Q: What does r²SCAN give for BaTe3O7 (space group P2_1/c)?
A: The electronic permittivity by r2SCAN is 4.09.

Q: What does r2SCAN+rVV10 give for the (100) surface of HgIn2S4 (space group Fd-3m) (remark: may be polar)?
A: The surface energy is 0.66 J/m².